According to revPBE, Na2Mn2PAs (space group P4mm) (collinear AFM, moments changing sign from one (001) plane to the next) (remark: doubtful: it includes the strain energy of another functional's geometry) has an energy difference ΔE with respect to the ferromagnetically initialised state of -13.47 meV per Mn atom.
At the WC level, Mn6InSb (space group P-6m2) (NM calculation) (remark: doubtful: it includes the strain energy of another functional's geometry) shows an energy difference ΔE with respect to the ferromagnetically initialised state of 294.1 meV per Mn atom.
At the GGA-PBE level, Na2MnCl4 (space group Pbam) (NM calculation) shows an energy difference ΔE with respect to the ferromagnetically initialised state of 2464 meV per Mn atom.
At the PBE+U level, hollandite-type manganese dioxide (NM calculation) (remark: doubtful: it includes the strain energy of another functional's geometry) shows an energy difference ΔE with respect to the ferromagnetically initialised state of 2989 meV per Mn atom.
According to PBE+U, hübnerite (manganese tungstate) (NM calculation) (remark: doubtful: it includes the strain energy of another functional's geometry) has an energy difference ΔE with respect to the ferromagnetically initialised state of 4674 meV per Mn atom.
According to GGA-PBE, manganese thiogallate (MnGa2S4) (space group I-4) (collinear AFM, moments changing sign from one (110) plane to the next) (remark: doubtful: it includes the strain energy of another functional's geometry) has an energy difference ΔE with respect to the ferromagnetically initialised state of -3.92 meV per Mn atom.
At the LDA level, Mn2AgAl (space group P4/mmm) (no spin) (remark: doubtful) shows an energy difference ΔE with respect to the ferromagnetically initialised state of 310.6 meV per Mn atom.
According to LAK, Sr2Mn2O5 (space group P4/mmm) (collinear AFM, moments changing sign from one (100) plane to the next) (remark: doubtful: it includes the strain energy of another functional's geometry) has an energy difference ΔE with respect to the ferromagnetically initialised state of 52.79 meV per Mn atom.
At the LDA level, Mn3AlC (space group Pm-3m) (collinear AFM, moments changing sign from one (111) plane to the next) (remark: doubtful: it includes the strain energy of another functional's geometry) shows an energy difference ΔE with respect to the ferromagnetically initialised state of 30.52 meV per Mn atom.
According to SCAN, BaSrMn2O6 (space group P-6m2) (NM calculation) (remark: doubtful: it includes the strain energy of another functional's geometry) has an energy difference ΔE with respect to the ferromagnetically initialised state of 1579 meV per Mn atom.
At the AM05 level, barium manganese arsenide (BaMn2As2) (space group I4/mmm) (collinear AFM, moments changing sign from one (001) plane to the next) (remark: doubtful: it includes the strain energy of another functional's geometry) shows an energy difference ΔE with respect to the ferromagnetically initialised state of 4.42 meV per Mn atom.
At the r²SCAN level, MnSbO3 (space group C2/c) (NM calculation) (remark: doubtful: it includes the strain energy of another functional's geometry) shows an energy difference ΔE with respect to the ferromagnetically initialised state of 2224 meV per Mn atom.
According to r²SCAN, Mn2SeSO8 (space group Amm2) (NM calculation) has an energy difference ΔE with respect to the ferromagnetically initialised state of 2623 meV per Mn atom.
According to LDA, InScMn2O6 (space group P-3m1) (no spin) (remark: doubtful: it includes the strain energy of another functional's geometry) has an energy difference ΔE with respect to the ferromagnetically initialised state of 577.5 meV per Mn atom.
At the AM05 level, Mn4InAlB4 (space group Cmmm) (collinear AFM, moments changing sign from one (100) plane to the next) (remark: doubtful: it includes the strain energy of another functional's geometry) shows an energy difference ΔE with respect to the ferromagnetically initialised state of 0.01 meV per Mn atom.
According to LDA+U, MnSnTa2O8 (space group C2/m) (collinear AFM, moments changing sign from one (110) plane to the next) (remark: doubtful: it includes the strain energy of another functional's geometry) has an energy difference ΔE with respect to the ferromagnetically initialised state of -2.52 meV per Mn atom.
At the SCAN level, BiMn2SbO6 (space group R3) (NM calculation) (remark: doubtful: it includes the strain energy of another functional's geometry) shows an energy difference ΔE with respect to the ferromagnetically initialised state of 1917 meV per Mn atom.
At the GGA-PBE level, K2MnPI (space group Ima2) (no spin) shows an energy difference ΔE with respect to the ferromagnetically initialised state of 1144 meV per Mn atom.
According to GGA-PBE, BaSrMn2O5 (space group Pmc21) (NM calculation) has an energy difference ΔE with respect to the ferromagnetically initialised state of 1350 meV per Mn atom.
At the optB86b-vdW+U level, MnAlF5 (space group Cmcm) (collinear AFM, moments changing sign from one (001) plane to the next) (remark: doubtful: it includes the strain energy of another functional's geometry) shows an energy difference ΔE with respect to the ferromagnetically initialised state of -0.19 meV per Mn atom.
According to GGA-PBEsol, MnPtAs (space group F-43m) (no spin) has an energy difference ΔE with respect to the ferromagnetically initialised state of 1729 meV per Mn atom.
At the revPBE level, Cu3Au-type Pt3Mn (NM calculation) (remark: doubtful: it includes the strain energy of another functional's geometry) shows an energy difference ΔE with respect to the ferromagnetically initialised state of 1612 meV per Mn atom.
At the LDA level, manganese tetraboride (MnB4) (space group Immm) (collinear AFM, moments changing sign from one (001) plane to the next) (remark: doubtful: it includes the strain energy of another functional's geometry) shows an energy difference ΔE with respect to the ferromagnetically initialised state of -1.73 meV per Mn atom.
According to LDA, manganese disulfide (MnS2) (space group Pa-3) (collinear AFM, moments changing sign from one (001) plane to the next) (remark: doubtful: it includes the strain energy of another functional's geometry) has an energy difference ΔE with respect to the ferromagnetically initialised state of 17.75 meV per Mn atom.